Computed values

Within DFT (PBE), fcc magnesium metal is found to have a second-order elastic constant C44 of 23.67 GPa, a ν (Hill average) of 0.316, a longitudinal wave velocity of the polycrystalline aggregate of 5.644 km s⁻¹, a S-wave velocity of the polycrystalline material of 2.929 km s⁻¹ and a ΘD (elastic) of 343.0 K. Measurements on Mg (P63/mmc) find a Poisson's ratio of 0.291 (293 K, isotropic aggregate), a transverse speed of sound of 3050 m/s, or 3.05 km/s (298 K, annealed) and a Debye temperature of 318 K (mean value). Measurements on Mg (phase not stated) find a longitudinal speed of sound of 5.77 km/s (polycrystal, drawn and annealed).